DFT results

At the ωB97X-D3(BJ) level, gaseous PtBr2(CO)2 (name: dibromodicarbonylplatinum) shows a Pt-Br distance (center to ligand) of 2.415 Å, a Pt-C distance (center to ligand) of 1.909 Å, a Br-Pt-Br angle of 92 degrees, a smallest Br-Pt-C angle of 84 degrees, a largest Br-Pt-C angle of 177 degrees and a C-Pt-C angle of 99 degrees.

According to PBE0-D3(BJ), gaseous PtBr (remark: spin-orbit coupling is treated only roughly) has a Pt-Br distance (centre to ligand) of 2.266 Å, an intrinsic atomic orbital charge on the central Pt of 0.21 e and a Bader charge on the central Pt of 0.19 e.

According to ωB97X-D3(BJ), gaseous PtBr4 (name: platinum tetrabromide) (remark: a ground state's spin is unsure) has a Pt-Br distance (center to ligand) of 2.354 Å, a smallest Br-Pt-Br angle of 90 degrees and a largest Br-Pt-Br angle of 180 degrees.

At the ωB97X-D3(BJ) level, gaseous PtBr(CO)⁻ (singlet, anion of: bromo(carbonyl)platinum) shows a Pt-Br distance of 2.440 Å, a Pt-C distance of 1.789 Å and a Br-Pt-C angle of 180 degrees.

According to ωB97X-D3(BJ), gaseous PtBr2 (name: platinum dibromide) has a Pt-Br distance (center to ligand) of 2.287 Å and a Br-Pt-Br angle of 180 degrees.